Simulation summary

* NbRh in No. 51, point defect Cu_Rh (site 1 of 2), sublattice concentration 1/12: PET-MAD-S 1.6 (machine-learned potential) ΔE_sub 1.02 eV
* CaYPt2 in No. 123: vdW-DF-C09 (remark: doubtful: it includes the strain energy of another functional's geometry) enthalpy of formation -1.10 eV per atom
* 4Hb-TaSe2 in P63/mmc, Ge substituting for Se (site 1 of 2), 1 in 24: r2SCAN+rVV10 cell length a 3.470 Å, unit-cell parameter c 25.04 Å, average bond length at the dopant site (3 nearest neighbors) 2.584 Å, change in average atomic volume -0.882 %
* Fe2Pd5Au in No. 55, point defect Pd_Au^×, supercell size: 32 atoms: r2SCAN+rVV10 electronic DOS in a window of about ±0.4 eV centered on the Fermi energy 0.732 states/eV per atom, spin polarization around the Fermi energy -56.07 %, net μ_spin per cell 34.79 μ_B, maximum local spin moment 3.613 μ_B
* Ni12AgSn3 in P4/mmm: HSE06 electronic DOS in a window of about ±0.4 eV centered on the Fermi energy 0.318 states/eV per atom, spin polarization around the Fermi energy -22.67 %, maximum local spin moment 0.843 μ_B
* Ti4MnAu3 in No. 123, point defect Ti_Au^× (12-fold site), supercell size: 32 atoms: r²SCAN (remark: doubtful: the cells may be in different spin or electronic states, so their differences needn't come from the stated change) electronic DOS in a window of about ±0.4 eV centered on the Fermi energy 0.741 states/eV per atom, spin polarization around the Fermi energy 9.55 %, net μ_spin per cell 9.862 μ_B, maximum local spin moment 1.409 μ_B
* Pb4CdS3Se2 in No. 160: SevenNet-0 (machine-learned potential) K_0 51 GPa
* ZnCr2Te4 in No. 227: r²SCAN electronic DOS in a window of about ±0.4 eV centered on the Fermi energy 0.140 states/eV per atom, spin polarization around the Fermi energy 76.29 %, maximum local spin moment 3.258 μ_B